Computed values

With rev-vdW-DF2, we obtain for iron(II) iodide (FeI2) in P-3m1 a density of states within about 0.2 eV of the Fermi level of 1.106 states/eV per atom, a mean Fermi velocity of 1.000 10⁵ m/s, a spin polarisation near the Fermi level of -96.84 % and a largest spin moment on one atom of 3.360 μB. In the lab, FeI2 (P-3m1) shows an ordered moment of 3.7 μB (CdI2 type, for Fe).

Calculations on silicon carbide (SiC) in P6_3/mmc with GGA-PBEsol yield a density of states within about 0.2 eV of the Fermi level of 0.120 states/eV per atom.

With GGA-PBEsol, we obtain for the (11-20) surface of Si2CGe in R3m (10.0 Å film) a density of states within about 0.2 eV of the Fermi level of 0.320 states/eV per atom.

With GGA-PBEsol, we obtain for CuCo in P-6m2 a density of states within about 0.2 eV of the Fermi level of 1.052 states/eV per atom, a mean Fermi velocity of 3.106 10⁵ m/s, a spin polarisation near the Fermi level of -67.72 % and a largest spin moment on one atom of 1.618 μB.

Calculations on NiPt2Fe in P4/mmm with LDA yield a density of states within about 0.2 eV of the Fermi level of 1.193 states/eV per atom, a mean Fermi velocity of 3.231 10⁵ m/s, a spin polarisation near the Fermi level of -37.69 % and a largest spin moment on one atom of 2.892 μB.

Calculations on the (110) surface of AuAlGa in F-43m (10.6 Å film) with WC yield a density of states within about 0.2 eV of the Fermi level of 0.324 states/eV per atom.

Calculations on a sheet of TaWS4 in Pmma (4 layers) with r2SCAN+SOC yield a density of states within about 0.2 eV of the Fermi level of 0.384 states/eV per atom.

With vdW-DF-cx, we obtain for O1-CoO2 in P-3m1 a density of states within about 0.2 eV of the Fermi level of 0.966 states/eV per atom, a mean Fermi velocity of 1.600 10⁵ m/s, a spin polarisation near the Fermi level of -29.96 % and a largest spin moment on one atom of 0.397 μB.

With GGA-PBEsol, we obtain for Ni3Pd2PtSi3(010) in Amm2 (10.6 Å film) a density of states within about 0.2 eV of the Fermi level of 0.344 states/eV per atom.

With GGA-PBEsol, we obtain for a thin film exposing the (10-10) face of Al2Ru (about 15 Å thick ({211} on the underlying cubic axes), with Si for the outermost Al) (remark: doubtful) a density of states within about 0.2 eV of the Fermi level of 0.609 states/eV per atom.

With GGA-PBEsol, we obtain for Al2NiRu(110) in P4/mmm (6.3 Å film) a density of states within about 0.2 eV of the Fermi level of 0.509 states/eV per atom.

Calculations on a sheet of Fe2SSe in P4mm (2 layers) with PBE+D3(BJ) (remark: doubtful) yield a density of states within about 0.2 eV of the Fermi level of 0.613 states/eV per atom.

With GGA-PBE, we obtain for AlCuAg2(11-20) in P3m1 (4.2 Å film) (remark: doubtful) a density of states within about 0.2 eV of the Fermi level of 0.495 states/eV per atom.

With GGA-PBEsol, we obtain for ordered Ta0.5Nb0.5N(11-20) in P-6m2 (4.4 Å film) a density of states within about 0.2 eV of the Fermi level of 0.826 states/eV per atom.

Calculations on L12 lanthanum tristannide(111) in Pm-3m (10.9 Å film) with GGA-PBEsol (remark: doubtful) yield a density of states within about 0.2 eV of the Fermi level of 0.724 states/eV per atom.

Calculations on Bi2In2Ni3(110) in C2/m (4.0 Å film) with GGA-PBE yield a density of states within about 0.2 eV of the Fermi level of 0.701 states/eV per atom.

With GGA-PBE, we obtain for Sb3In2 in P-3m1 a density of states within about 0.2 eV of the Fermi level of 0.472 states/eV per atom.

With GGA-PBE, we obtain for FeCoPd2 in Pmmm a density of states within about 0.2 eV of the Fermi level of 0.982 states/eV per atom, a mean Fermi velocity of 2.809 10⁵ m/s, a spin polarisation near the Fermi level of -70.98 % and a largest spin moment on one atom of 3.054 μB.

With GGA-PBEsol, we obtain for the (0001) surface of rhombohedral Sb in R-3m (14.7 Å film) a density of states within about 0.2 eV of the Fermi level of 0.139 states/eV per atom.

With r²SCAN, we obtain for SnZnTi2(110) in Pmmm (7.1 Å film) a density of states within about 0.2 eV of the Fermi level of 1.109 states/eV per atom.

With GGA-PBEsol, we obtain for the (100) surface of TiTaGe2Si2 in C2 (6.4 Å film) a density of states within about 0.2 eV of the Fermi level of 0.551 states/eV per atom.

Calculations on 4H-silver(0001) in P6_3/mmc (7.1 Å film) with PBE+rVV10L yield a density of states within about 0.2 eV of the Fermi level of 0.301 states/eV per atom.

Calculations on the (100) surface of Al2Cu in C2/m (15.9 Å film) with LDA yield a density of states within about 0.2 eV of the Fermi level of 0.383 states/eV per atom.

With LDA, we obtain for an atomically thin sheet of tantalum ditelluride (TaTe2) in R-3m (2 layers) a density of states within about 0.2 eV of the Fermi level of 0.627 states/eV per atom.

With GGA-PBEsol, we obtain for WC-type vanadium nitride(11-20) in P-6m2 (8.1 Å film) a density of states within about 0.2 eV of the Fermi level of 0.621 states/eV per atom.

Calculations on a thin film exposing the (0001) face of Mo4Ta (about 14 Å thick ({111} on the underlying cubic axes), with Nb for the outermost Mo) with GGA-PBE yield a density of states within about 0.2 eV of the Fermi level of 0.628 states/eV per atom.

Calculations on AlRhCo(11-20) in P3m1 (5.4 Å film) with GGA-PBEsol yield a density of states within about 0.2 eV of the Fermi level of 1.269 states/eV per atom, a spin polarisation near the Fermi level of -50.30 % and a largest spin moment on one atom of 1.582 μB.

Calculations on rock salt lutetium bismuthide(001) in Fm-3m (12.4 Å film) with GGA-PBEsol yield a density of states within about 0.2 eV of the Fermi level of 0.141 states/eV per atom.

With GGA-PBEsol, we obtain for ordered Si0.5Ge0.25Sn0.25 in R3m (remark: doubtful) a density of states within about 0.2 eV of the Fermi level of 0.067 states/eV per atom.

With LDA, we obtain for the (11-20) surface of CoNi in R-3m (3.7 Å film) a density of states within about 0.2 eV of the Fermi level of 1.626 states/eV per atom and a largest spin moment on one atom of 1.879 μB.

Calculations on hcp ruthenium(10-10) in P6_3/mmc (4.7 Å film) with r²SCAN yield a density of states within about 0.2 eV of the Fermi level of 1.292 states/eV per atom.

With LDA, we obtain for vanadium disulfide (VS2) in P-3m1 a density of states within about 0.2 eV of the Fermi level of 0.685 states/eV per atom and a mean Fermi velocity of 3.428 10⁵ m/s.